compound & space group & functional & result \\
\hline
Sn2NaO2F5 & C2/m & r2SCAN+rVV10 & DOS effective mass of electrons m_de 0.57 mₑ; electron effective mass in the lightest direction 0.44 mₑ; largest principal value of the conduction-band effective mass tensor 0.90 mₑ; interband spacing to the next-higher band at the electron band edge 3.08 eV; DOS effective mass m_d* for holes 23.85 mₑ; m_h* along the lightest direction 3.83 mₑ \\
CdBr2 & R-3m & r2SCAN+D4 & DOS effective mass of electrons m_de 0.30 mₑ; smallest vertical gap to the next band up among states near the conduction band edge 0.94 eV; electron effective mass in the lightest direction 0.29 mₑ; largest principal value of the conduction-band effective mass tensor 0.33 mₑ; interband spacing to the next-higher band at the electron band edge 1.14 eV; DOS effective mass m_d* for holes 11.26 mₑ \\